Simulation summary

| crystal | space group | system | method | formation energy [eV per atom] | measured |
|---|---|---|---|---|---|
| TiVC2 | P63/mmc | - | r²SCAN | -0.71 | - |
| K3BiAs2 | C2 | - | r²SCAN | -0.52 | - |
| AuCrS2 | R-3m | - | GGA-PBE | -0.53 | - |
| Sr2NiUO6 | P21/c | - | r²SCAN | -2.94 | - |
| Li2NiFe2O5 | C2/m | - | r2SCAN+U | -1.79 | - |
| Ba2SmMoO6 | Fm-3m | - | GGA-PBE | -2.74 | - |
| Cs3Lu2Zn2Cl13 | C2 | - | r2SCAN+rVV10 | -2.23 | - |
| As2NH3I4 | P1 | - | r2SCAN+D4 | -0.24 | - |
| LuMgCu | P-62m | spin-unpolarized | r²SCAN | -0.19 | - |
| Sr2CuSi2O7 | P-421m | - | r²SCAN | -2.82 | - |
| Eu2IBrF2 | P4/nmm | - | r2SCAN+rVV10 | -3.20 | - |
| CaBiO2Cl | P21/m | - | r2SCAN+rVV10 | -2.29 | - |
| pyrochlore lead titanate | - | spin-unpolarized | GGA-PBE | -2.12 | PbTiO3 (macedonite, P4mm): formation enthalpy -1198.7 kJ/mol (298.15 K) |
| ordered Sr0.8Ca0.2O | I4/m | - | HSEsol | -2.89 | - |
| palladium(II) bromide | C2/m | - | r²SCAN | -0.40 | PdBr2 (P21/c): formation enthalpy -104.2 kJ/mol (298 K) |
| Ta2MnFe5B2 | P4/mbm | - | GGA-PBE | -0.38 | - |